Crystal, Theory, Result
"a Σ11(332) grain boundary in Rh, second form, with S in hole 1, in a 2-fold cell", PET-MAD (a learned potential), grain boundary segregation energy per defect -2.52 eV; grain boundary expansion 0.355 Å
"P for Si in plane 1 (site 2, with 2 Ti and 2 Si as neighbours) at a contact of amorphous Ti0.50Si0.50 on Si, sample 10", HSE06 + spin-orbit coupling, bulk-to-site segregation energy -1.02 eV; electron injection barrier shift -0.043 eV
"Si⁰–Si³⁺–O pathway for silicon migration in model A of the Si(001)–SiO2 interface (case 1: r_Si–Si = 2.39 Å, θ_Si–O–Si = 118°) strained by +3.2%", "r2SCAN (CP2K, relaxed, arrangements: 2, cutoff ry: 1600, force limit: 0.025)", reaction energy of the hop 1.57 eV
-3%-strained nickel (111) surface with adsorbed O atoms, "HSE06 (VASP, free layers: 2, layers: 4)", Ead of O at 1/4 ML coverage -2.22 eV; work function shift at 1/4 ML coverage 2.62 eV
oxygen on W(110) at -3% strain, "BEEF-vdW (VASP, free layers: 2, k points: 12, layers: 4)", Ead of O at 1/4 ML coverage -3.86 eV
Mo Σ3(111) grain boundary, "LDA (SIESTA, on a learned potential's structure, single-ζ)", specific resistance γR 0.702 fΩ m²
Σ3(112) CSL boundary in W hosting phosphorus in interstitial void no. 1, r2SCAN, grain boundary segregation energy per defect -1.05 eV; grain boundary expansion 1.01 Å; specific resistance γR 1.301 fΩ m²
"As_Ge at the a-Ni0.50(Si,Ge)0.50/Si0.5Ge0.5 interface (layer 3, site 4, neighbors: 4 Si, sample 2)", "r2SCAN (VASP, unrelaxed)", bulk-to-site segregation energy -0.47 eV; electron injection barrier shift -0.692 eV
Ru (10-14) grain boundary (structure 2) with C at interstitial site 2, r2SCAN, grain boundary segregation energy per defect -1.78 eV; specific grain-boundary energy 0.883 J m⁻²; grain boundary expansion 0.339 Å; specific resistance γR 0.46 fΩ m²
+1%-strained ruthenium (0001) surface with adsorbed O atoms, "r2SCAN (our DFT code, free layers: 2, k points: 12, layers: 4)", differential Ead of O (θ from 1/2 to 1 ML) -1.90 eV
oxygen on a monolayer of Cu on Rh on Ru(0001) at +3% strain, "RPA (VASP, k points: 12)", differential Ead of O (θ from 1/2 to 1 ML) 0.35 eV
"oxygen on Os(0001), after 3 L of O2 at 300 K", the mean of r2SCAN and BEEF-vdW, differential O adsorption energy at the final coverage -2.06 eV; average E_ads of O -2.38 eV
"elementary O diffusion step along Si(0)–Si(+2)–O at entry 20 (2.36 Å Si–Si bond, 139° Si–O–Si angle) of the model A Si(001)–SiO2 boundary", HSE06, E_f (relative to the atom in c-Si) -0.96 eV
"antimony dopant replacing silicon at site 4 of atomic plane 3 (coordinated by 4 Si) at the interface between silicon and amorphous Ti0.50Si0.50, sample 15", "r2SCAN (VASP, relaxed, k points: 4, spin orbit: False)", bulk-to-site segregation energy -0.64 eV; electron injection barrier shift -0.420 eV; V_doped − V_undoped 7.39 Å³
atomic oxygen on the Rh(111) surface following a 530 L O2 exposure at 300 K, "r2SCAN (VASP, hop ceiling: 0.2)", differential O adsorption energy at the final coverage -1.55 eV; average E_ads of O -1.85 eV
reaction in which CF2 inserts into the bond between H3Si and OH, CCSD(T) at the basis limit, E(separated reactants) − E(complex) 6.04 kJ mol⁻¹; insertion activation energy ΔE‡ 52.66 kJ mol⁻¹; net energy change from reactants to products -122.87 kJ mol⁻¹